First-principles data

Task: estimate the PBEsol result for randomly distributed substitutional P on Si sites in cubic NiSi<sub>2</sub> (Fm-3m) (5.8 defects per 100 lattice sites, i.e. 9% of the Si sublattice).
Answer: typical d<sub>NN</sub>(P–P) 3.77 Å, typical shortest P–Ni distance for each P atom 2.32 Å, typical shortest P–Si distance for each P atom 2.69 Å, typical d<sub>NN</sub>(Ni–Ni) 3.79 Å, typical shortest Ni–Si distance for each Ni atom 2.33 Å and typical d<sub>NN</sub>(Si–Si) 2.67 Å

Q: What does PBEsol give for randomly distributed substitutional P on Si sites in tetragonal MoSi<sub>2</sub> (I4/mmm) (5.8 defects per 100 lattice sites, i.e. 9% of the Si sublattice)?
A: The typical d<sub>NN</sub>(P–P) is 3.04 Å, the typical shortest P–Mo distance for each P atom is 2.55 Å, the typical shortest P–Si distance for each P atom is 2.60 Å, the typical d<sub>NN</sub>(Mo–Mo) is 3.17 Å, the typical shortest Mo–Si distance for each Mo atom is 2.59 Å and the typical d<sub>NN</sub>(Si–Si) is 2.58 Å.

Q: What does PBEsol give for randomly placed P atoms on Ti sites in Ti (P63/mmc) (3.1 per 100 lattice sites)?
A: The typical d<sub>NN</sub>(P–P) is 3.99 Å, the typical shortest P–Ti distance for each P atom is 2.68 Å and the typical d<sub>NN</sub>(Ti–Ti) is 2.79 Å.

Q: What does PBEsol give for randomly distributed substitutional P on Si sites in cubic CoSi (P2<sub>1</sub>3) (12.0 defects per 100 lattice sites, i.e. 24% of the Si sublattice)?
A: The typical d<sub>NN</sub>(P–P) is 2.78 Å, the typical shortest P–Si distance for each P atom is 2.70 Å, the typical shortest P–Co distance for each P atom is 2.26 Å, the typical d<sub>NN</sub>(Si–Si) is 2.67 Å, the typical shortest Si–Co distance for each Si atom is 2.31 Å and the typical d<sub>NN</sub>(Co–Co) is 2.65 Å.